Computed values

## CO2 adsorbate on clean α-quartz SiO2(0001), siloxane-terminated, molecular adsorption, coverage 0.70 nm⁻²
HSE06-D3//r2SCAN+rVV10 results
remark: not checked against measurements
binding energy to the surface (negative if bound): -0.22 eV